[r2SCAN+rVV10] NbRuS₄ (niobium ruthenium sulfide) in Imm2: formation energy per atom = -0.85 eV/atom
[r2SCAN+rVV10] HBO₂ in Pna2₁: theoretical density = 2.73 g/cm3, cohesive energy Ec = 5.57 eV/atom [expt.: HBO2 (metaborite, cubic, P-43n): density 2.47 g/cm³]